Computed values

Crystal  System  Functional  Remark  Result
a Ge dangling bond (backed by two Si and one Ge) near the interface of SiO2 on relaxed Si0.5Ge0.5(001)  0.5 Å into the Si0.5Ge0.5 from interface 2, total charge 0, reaction: Ge-H + H2O → Ge-OH + H2  DFT (r2SCAN)  one path at one site in one model; not checked against measurements  forward energy barrier 2.18 eV
a regular Si-O bond near the interface of HfO2/nitrided SiO2 on Si(001)  1.4 Å into the amorphous SiO2 from interface 2, the first interface of SiO2 with HfO2, total charge 0, reaction: Si-O + H2 → Si-H + H-O  r²SCAN+rVV10  one path at one site in one model; an end point may not be fully relaxed; the path dips below its start; the reactants have a lower arrangement; not checked against measurements  forward energy barrier 2.09 eV; energy change of the reaction (products minus reactants) 1.57 eV